First-principles data

Within PET-OMat-S (machine-learned potential), Ni3Cu5 (space group P4mm) is found to have a shear modulus (VRH average) of 65.76 GPa, a VRH Young's modulus of 174.2 GPa, an elastic stiffness coefficient c11 of 214.2 GPa, an elastic stiffness coefficient c12 of 139.4 GPa, an elastic stiffness coefficient c13 of 142.2 GPa and an elastic stiffness coefficient c33 of 210.6 GPa.

tantalum niobium arsenide (TaNb5As6) (space group Amm2) was studied in PET-OMat-S (machine-learned potential), where its shear modulus (VRH average) equals 93.86 GPa, its VRH Young's modulus equals 235.7 GPa, its Hill-averaged Poisson ratio equals 0.256, its longitudinal sound velocity vl (polycrystalline) equals 5.794 km/s, its shear sound speed (polycrystalline) equals 3.320 km/s and its ΘD (elastic) equals 420.6 K.